First-principles data

Task: estimate the r²SCAN+rVV10 result for ZrV2S2Se4 (C2).
Answer: E_form -1.13 eV per atom

Task: estimate the r²SCAN result for Ba4Li3AgP4 (Imm2).
Answer: E_form -1.05 eV per atom

Q: What does MACE-MPA-0 (machine-learned potential) give for ordered LiIn0.5Ga0.5O2 (I-4)?
A: The E_form is -1.98 eV per atom.

Task: estimate the PET-OMat-S (machine-learned potential) result for half-Heusler HfPtGe (F-43m).
Answer: E_form -0.97 eV per atom

Q: What does LDA give for InAl6P4Sb3 (Cm) (remark: doubtful: it includes the strain energy of another functional's geometry)?
A: The E_form is -0.32 eV per atom.

Q: What does r²SCAN give for Sn5Se7 (C2/m)?
A: The E_form is -0.41 eV per atom.

Task: estimate the MACE-MPA-0 (machine-learned potential) result for Ta2W3Ru4 (P-3m1).
Answer: E_form 0.01 eV per atom

Q: What does LAK give for Cs2Na2HgAs2 (R-3m)?
A: The E_form is -0.41 eV per atom.

Task: estimate the PBEsol result for ordered Cs0.5Na0.5MgAs0.25P0.75 (I4mm).
Answer: E_form -0.61 eV per atom

Q: What does r²SCAN give for PbIn4P4Se (R3m)?
A: The E_form is -0.32 eV per atom.

Q: What does MACE-MPA-0 (machine-learned potential) give for Nb2VMn (Fm-3m)?
A: The E_form is -0.06 eV per atom.

Q: What does PBEsol+D3(BJ) give for ordered Cs0.5K0.5NaS (P4mm) (remark: doubtful: it includes the strain energy of another functional's geometry)?
A: The E_form is -1.22 eV per atom.

Task: estimate the PET-OMAD-S (machine-learned potential) result for ZrTaAl (Imma).
Answer: E_form -0.25 eV per atom

Q: What does WC give for ordered Cd0.25Hg0.75Se0.75Te0.25 (Cm)?
A: The E_form is -0.29 eV per atom.

Q: What does HSE06 give for Ta2V2CN3 (Pm) (remark: doubtful: it includes the strain energy of another functional's geometry)?
A: The E_form is -1.00 eV per atom.

Q: What does PBEsol give for AlIn3O4F4 (P3m1)?
A: The E_form is -2.16 eV per atom.

Task: estimate the MS1 result for ordered Cs1.5Rb1.5Au2I (C2/m).
Answer: E_form -0.70 eV per atom

Task: estimate the SG4 result for ordered Mg0.2Hg0.2Zn0.6S (R3m).
Answer: E_form -0.71 eV per atom

Q: What does r²SCAN-L give for ordered BeSiP0.5Sb1.5 (C2)?
A: The E_form is -0.04 eV per atom.

Q: What does PET-OMat-S (machine-learned potential) give for K2Mg3SnP4 (C222)?
A: The E_form is -0.52 eV per atom.

Q: What does SCAN give for NbRh2 (Fd-3m)?
A: The E_form is -0.23 eV per atom.

Q: What does r²SCAN give for CuIn3P2S2 (P-4m2)?
A: The E_form is -0.50 eV per atom.

Task: estimate the LDA result for AgGaSe2O8 (C2/m).
Answer: E_form -1.07 eV per atom

Q: What does PET-OMat-S (machine-learned potential) give for Ba3PtAu2P3 (R32)?
A: The E_form is -0.93 eV per atom.

Q: What does HSE06 give for PtPd (P-6m2) (remark: doubtful: it includes the strain energy of another functional's geometry)?
A: The E_form is 0.00 eV per atom.

Task: estimate the PBEsol result for Zr4VCr3Ge4 (C2/m) (remark: doubtful).
Answer: E_form -0.58 eV per atom

Task: estimate the HSE06 result for ε-Cu3Sn (Pmmn).
Answer: E_form -0.05 eV per atom
In experiments on it, the formation enthalpy is -32.8 kJ/mol (orthorhombic Cu3Ti type).

Task: estimate the r²SCAN+rVV10 result for ZrZn2Ge (I4/mmm).
Answer: E_form -0.33 eV per atom

Task: estimate the LDA result for MgBi2 (I4122).
Answer: E_form -0.08 eV per atom

Task: estimate the r²SCAN result for BaSr2Ti3O9 (P4/mmm).
Answer: E_form -3.44 eV per atom

Task: estimate the r²SCAN result for Mo2GaC (P-6m2).
Answer: E_form -0.09 eV per atom

Task: estimate the r²SCAN+D3(BJ)-ATM result for Rb2InScS4 (P2/m).
Answer: E_form -1.62 eV per atom